{"formula": "TaNi6In", "sg": "P4/mmm", "case": "Ag substituting for Ni (next to 2 In, 8 Ni and 2 Ta), 1 in 24", "xc": "AM05", "remark": "doubtful: it includes the strain energy of another functional's geometry", "substitution energy [eV]": 1.27}
{"formula": "Au3BaGe", "sg": "#12", "case": "Ag replacing Au (4-fold site), 1-in-18 replacement", "xc": "PBEsol", "substitution energy [eV]": 0.25}